Computed values

When an In atom (bonded to 5 O at 2.05 to 2.24 Å) in a-InGaZnO4 obtained at a quenching rate of 270 K ps⁻¹ (quenched sample no. 1, free of defects) is calculated with r2SCAN with semicore states (remark: such values missed their lab check, which had only other elements; a learned potential made the glass), the quadrupole coupling C_Q of ¹¹⁵In is 389 MHz.
We ran RPBE//rev-vdW-DF2 on the reaction Ni(CH2CHCH2)(Cp)* + H* → Ni(Cp)* + CH3CHCH2* on Si-terminated NiSi2(111) (remark: this method puts whole depositions too far uphill) and found that its reaction energy (each species adsorbed separately) is -1.31 eV.
We ran r2SCAN+rVV10//rev-vdW-DF2 on the reaction CH2CCCHCH2CHC* → CCHCH2CHC* + CH2C* on Ir(111) (remark: the same calculation in rev-vdW-DF2 missed its lab check) and found that its activation barrier from the adsorbed reactant is 0.79 eV.
When an In atom (bonded to 4 O; to 5 O without the defect; 2.59 Å from the defect) at interstitial H (charge -1; as a hydroxyl; nearest metals Zn at 2.5 Å, Zn at 2.5 Å, Zn at 2.6 Å, In at 2.6 Å and In at 2.6 Å) in a-In-Zn-O (cation ratio In:Zn = 1:1) is calculated with HSE06 on r2SCAN geometries (remark: such values missed their lab check, which had only other elements; a learned potential made the glass; metals trap two of the electrons, and in HSE06 such forms are almost never as stable as charge +1; the sign means little, as η is near 1), the quadrupole coupling C_Q of ¹¹⁵In is -144 MHz.
We ran HSE06-D3//r2SCAN+rVV10 on EtCOOH adsorbed on amorphous HfO2 with 6.7 OH per nm² (coverage 0.84 per nm², intact) (remark: not checked against measurements; one small patch, and a learned potential made the glass) and found that its adsorption energy (negative if bound) is -1.48 eV.
When gaseous SnMe3(NH2) (name: amidotrimethyltin) is calculated with B2GP-PLYP-D3(BJ)//ωB97X-D3(BJ) (remark: not checked against measurements), the vertical ionization energy is 8.85 eV and the adiabatic ionization energy is 8.13 eV.
When the gas-phase dissociative electron attachment e⁻ + Me2S2 → CH3SS⁻ + CH3 (parent molecule: dimethyl disulfide) is calculated with CCSD(T)//ωB97X-D3(BJ) (remark: not checked against measurements), the thermochemical threshold energy at 0 K is 0.73 eV.
When the (V_{Si}–Al_{Si}) defect complex in diamond cubic Si [Fd-3m, No. 227] (charge -2, spin 1/2, about C2h symmetry, nucleus: Si with 4 Si at 2.36 to 2.39 Å, 4.02 Å from the atom with the most spin, mean of 4 alike) is calculated with PBEsol on HSE06 geometries, the net spin on the atom (in its Voronoi cell) is 0.008 electrons.
When dissociative electron ionisation of an isolated FeOF2 molecule giving neutral FeOF, F⁺ and 2 outgoing electrons is calculated with PBE0-D3(BJ)//ωB97X-D3(BJ) (remark: not checked against measurements; the double hybrid and the other functionals disagree; a ground state's spin is unsure), the thermochemical threshold energy at 0 K is 20.84 eV.
When the elementary step N2* → 2N* on Rh(111) in the presence of 7.9 NH* per nm² (slab cell with a surface area of 1.01 nm²) is calculated with harmonic transition-state theory on r2SCAN+rVV10//rev-vdW-DF2 (remark: the same calculation in rev-vdW-DF2 missed its lab check on clean surfaces' barriers; the layer rearranges into a higher form than its reference, and a lower one may exist; the slab's lower magnetic state isn't used), the log10 of the forward rate constant in s⁻¹ (200 °C) is -25.2, the log10 of the forward rate constant in s⁻¹ (300 °C) is -18.7, the log10 of the forward rate constant in s⁻¹ (400 °C) is -14.2, the log10 of the backward rate constant in s⁻¹ (300 °C, per site at unit coverages) is -3.7 and the log10 of the reaction probability per collision from the gas (300 °C, if the layer doesn't block it) is -31.0.
When wurtzite GaN alloyed with Sc at 41.7% of the cation sites ((0001) film, equibiaxial strain +1%, one SQS realization (Ga28Sc20N48), lowest unconstrained path found for polarization switching in 48 f.u.) is calculated with DFT (LDA) (remark: not checked against measurements), the switching barrier is 68.1 meV per formula unit.
When the decomposition of surface-bound CH3CH2CH2CH to surface-bound CH3CH2CH2C and hydrogen adatom on Mo(110) is calculated with harmonic transition-state theory on r2SCAN+rVV10//rev-vdW-DF2 (remark: the same calculation in rev-vdW-DF2 missed its lab check on barriers), the log10 of the forward rate constant in s⁻¹ (200 °C) is 11.3, the log10 of the forward rate constant in s⁻¹ (300 °C) is 11.7, the log10 of the forward rate constant in s⁻¹ (400 °C) is 12.1 and the log10 of the backward rate constant in s⁻¹ (300 °C, per site at unit coverages) is 4.2.
We ran DLPNO-CCSD(T)/CBS//B3LYP-D4 plus ωB97M-V/SMD solvation on H3O⁺-mediated acid hydrolysis of Si(OH)F2-F at the silicon–fluorine bond in aqueous media (3 additional explicit H₂O, etchant at 1 mol L⁻¹, associative reaction path) (remark: this method missed its lab check; probably too high, as the hydronium must stay beside the bond) and found that its Gibbs energy of the reactant complex relative to the separated reactants (25 °C) is 32.5 kJ/mol, its Gibbs energy of the first transition state relative to the separated reactants (Si-O forms, 25 °C) is 56.7 kJ/mol, its Gibbs energy of the first intermediate relative to the separated reactants (adduct, 25 °C) is 52.1 kJ/mol, its Gibbs energy of the second transition state relative to the separated reactants (H transfer, 25 °C) is 72.7 kJ/mol, its Gibbs energy of the second intermediate relative to the separated reactants (adduct, 25 °C) is 55.7 kJ/mol and its Gibbs energy of the third transition state relative to the separated reactants (Si-F breaks and H transfer, 25 °C) is 90.6 kJ/mol.
When MoCl on the Si-terminated (110) surface of Mo3Si is calculated with rev-vdW-DF2, the shortest bond from adsorbate Mo to surface Mo is 2.44 Å, the shortest bond from adsorbate Mo to surface Si is 2.54 Å and the Mo-Cl bond length within the adsorbate is 2.29 Å.
When the reaction [C6H5S]* + MoCl5 → Cl* + [C6H5S]MoCl4 at a full inhibitor layer of benzenethiol (bound by PhSH + NH2* → C6H5S* + NH3; 3.4 per nm²) on amorphous Si3N4 with 4.3 NH2 and 4.3 NH per nm² (1.16 nm² cell) is calculated with HSE06-D3(BJ)//r2SCAN+rVV10 (remark: not checked against measurements; from a constrained structure, not a true saddle; its edge-sharing tetrahedra may be unusually reactive; one patch of a glass that a learned potential made; the slab has a lower form), the transition-state energy (relative to the separated reactants) is 0.72 eV and the activation barrier (from the adsorbed state) is 1.36 eV.
We ran DFT-r2SCAN on CoSi2 [Fm-3m, No. 225] (fluorite structure, (001)[100] shear, other stress components relaxed) and found that its shear modulus (at small strain) is 104 GPa.